DFT results

Compound  Symmetry  Case  Theory  Remark  Result
InGaAs2  -  recoiling In atom, CuAu-ordered zinc blende structure, bonded to 4 As, 144-atom cell at 0 K, kicked along [-0.52 -0.3 1], 24° from pointing at a bonded neighbour, on a line that passes 1.1 Å from the As atom 2.4 Å ahead, one trajectory after a recoil of 17.2 eV  r2SCAN molecular dynamics  -  PE at 835.49 fs, referenced to the perfect lattice 9.32 eV
boron nitride (BN)  -  recoil event initiated on the nitrogen sublattice, h-BN structure, bonded to 3 B, 192-atom cell, 0 K, r2SCAN+rVV10 lattice parameters, PKA direction [0.76 -1 0.24 -0.22] in four-index notation, 24° off-bond, 0.6 Å impact parameter on the B atom 1.3 Å ahead, individual trajectory, recoil energy 32.6 eV  HSE06 on r2SCAN geometries  not checked against measurements  excess potential energy ΔE_pot over the pristine lattice at the trajectory's highest-energy snapshot 22.96 eV
disilicon dinitride oxide (Si2N2O)  -  recoil event initiated on the silicon sublattice, in sinoite (c < b < a), an atom bonded to 3 N and 1 O in a 200-atom cell at 0 K, recoiling along [0.4 -1 0.14], 32° off-bond, 0.5 Å from the Si atom 3.0 Å ahead, one 56.3 eV recoil event  PBEsol on r2SCAN geometries  not checked against measurements  excess potential energy ΔE_pot over the pristine lattice at the trajectory's highest-energy snapshot 40.62 eV
AlAs  F-43m  recoiling Al atom, bonded to 4 As, 144-atom cell at 0 K, kicked along [-1 -0.72 0.65], 11° from pointing at a bonded neighbour, on a line that passes 0.5 Å from the As atom 2.4 Å ahead, one trajectory after a recoil of 22.6 eV  r2SCAN  not checked against measurements  excess potential energy ΔE_pot over the pristine lattice at the trajectory's highest-energy snapshot 18.74 eV